compound; case; method; remark; E_ads of both molecules together before reaction (negative if bound) [eV]; energy of the separated products relative to the separated reactants [eV]; energy of the adsorbed products relative to the separated reactants, before desorption [eV]; energy to desorb the gaseous product [eV]
α-cristobalite SiO2(101) with 4.9 single Si-OH groups per nm²; "etch step (*NH)(*O)2SiF + HF(g) + H2O(g) → (*O)2SiF2···*NH2 + H2O(g) (HF adding across the Si-N back bond, with H2O as the proton's relay; NH in place of one of the site's O neighbours), cell area 1.63 nm²"; HSE06-D3(BJ)//r²SCAN+rVV10; not checked against measurements; -1.14; -0.44; -0.90; 0.46